| Formula | System | Functional | Remark | Result |
|---|---|---|---|---|
| amorphous In-Ga-O with In:Ga = 2:1 | O atom (bonded to 3 In and 1 Ga at 1.98 to 2.32 Å), defect-free, quenched sample 8 | LAK on r2SCAN geometries | such values missed their lab check; a learned potential made the glass | C_Q(¹⁷O) 2.87 MHz |
| bare Cu(111) | band of the symmetric Cu-O stretch of O bonded to three Cu and Ru (2 modes per cell) at the reacting site after the step RuO4 → RuO3* + O*, 0.9 nm² cell | r2SCAN+rVV10 | such values missed their lab check in r2SCAN+rVV10; the product may have lower forms | intensity-weighted average harmonic wavenumber 373 1/cm |
| amorphous In-Ga-Zn oxide (In:Ga:Zn = 1:1:4) | Zn atom (neighbours O at 1.83, 2.02, 2.07 and 2.07 Å; nearest metal Zn at 2.60 Å; 2.44 Å from the defect) at interstitial H (charge +1; as a hydroxyl; nearest metals Zn at 2.4 Å, Zn at 2.4 Å, Zn at 2.5 Å, Zn at 2.7 Å and In at 2.7 Å) | HSE06 on r2SCAN geometries | such values missed their lab check; a learned potential made the glass; the sign means little, as η is near 1 | electric quadrupole interaction constant C_Q(⁶⁷Zn) 29.3 MHz; electric field gradient asymmetry parameter 1 |
| α-Al2O3(0001), hydroxylated, 15.3 bridging OH groups/nm² | reaction O-H* + (O)2AlMe* → (O)3Al* + CH4 (later ligand exchange; following O-H* + AlMe3 → O-AlMe2* + CH4 and then O-H* + O-AlMe2* → (O)2AlMe* + CH4; the grafted Al is bonded to two O and one OH of the surface), 1.37 nm² cell | transition-state theory on HSE06-D3(BJ)//r2SCAN+rVV10 | r2SCAN+rVV10 missed its lab check on barriers | log10(k/s⁻¹) at 100 °C -0.2; log10(k/s⁻¹) at 200 °C 2.6; log10(k/s⁻¹) at 300 °C 4.4; log10(k/s⁻¹) at 400 °C 5.7 |